Simulation summary

## O hopping along NH(for O)-Ge(for Si⁴⁺)-CH2(for O) in amorphous SiO2, model A (around 1: Si-O-Si 119° and 138°) at -2.1% strain
HSE results
E$_{mig}$: 2.17 eV

## O hopping along Si⁰-Si³⁺-O at a Si(110)/SiO2 interface, model H (entry 52: Si-Si 2.31 Å, Si-O-Si 146°) at +1.0% strain
HSE06 (CP2K, on relaxed structures) results
formation energy with the atom's chemical potential taken in crystalline Si: -1.23 eV

## oxidative addition of the H$_{3}$Si–SH bond to AlH
MP2 (Psi4) results
well depth of the reactant complex: 31.10 kJ mol⁻¹

## ClH$_{2}$Si–Cl bond insertion by SiH$_{2}$
CCSD(T) (Psi4, basis: cc-pV(T+d)Z) results
reaction energy E$_{rxn}$: -204.16 kJ mol⁻¹

## second variant of the Σ13(510) copper grain boundary with the atoms at the roomy site and the tight site removed
r2SCAN (VASP, on a learned potential's structure, cutoff ev: 450, mesh ang: 32) results
ΔE$_{seg}$ per defect: -1.07 eV
grain boundary excess energy: 1.168 J m⁻²

## O$_{2}$ on the oxygen-precovered (0001) surface of cobalt (1/2 monolayer O)
BEEF-vdW (VASP) results
O$_{2}$ dissociation barrier: 0.44 eV
O$_{2}$ adsorption energy (dissociative): -1.71 eV
work function prior to adsorption of O$_{2}$: 6.56 eV

## Si hop along Si²⁺–Si³⁺–O in model B of the SiO$_{2}$/Si(110) interface (entry 9, d(Si–Si) = 2.30 Å, ∠Si–O–Si = 127°)
r2SCAN (VASP, on a learned potential's structure, mesh: 2) results
formation energy with the atom's chemical potential taken in crystalline Si: 4.81 eV

## O/Ti(0001) (300 L O$_{2}$ at 600 K)
the mean of r2SCAN and BEEF-vdW results
remark: a bulk oxide is more stable
E$_{ads}$ of the last O atoms: -4.48 eV
average adsorption energy E$_{ads}$ per oxygen adatom: -5.47 eV

## Sb_Ge at the a-Ti$_{0.33}$(Si,Ge)0.67/Si$_{0.5}$Ge$_{0.5}$ interface (layer 3, site 4, neighbors: 1 Ti + 1 Ge + 3 Si, sample 4)
a tunnelling model on HSE06+SOC results
log₁₀[ρ$_{c}$/(Ω cm²)]: -9.22

## Ga moving along the O-Si⁴⁺-O linkage at the boundary of SiO$_{2}$ with (110)-oriented silicon (structure E, system charge +1, around site 30, 169° and 150° Si-O-Si bridges)
HSE06 (VASP, on relaxed structures, arrangements: 3, fock grid: Normal, force limit: 0.015) results
ΔE$_{f}$ referenced to the atom in the Si crystal and the host at the same charge q: 2.21 eV

## O on Fe(110) under +3% strain
RPA (VASP, free layers: 2, k points: 12, layers: 4) results
oxygen adsorption energy (θ = 1/4 ML): -3.26 eV

## O/Mo(110) (3 L O$_{2}$ at 350 K)
r2SCAN (VASP) results
E$_{ads}$ of the last O atoms: -4.44 eV
average adsorption energy E$_{ads}$ per oxygen adatom: -4.36 eV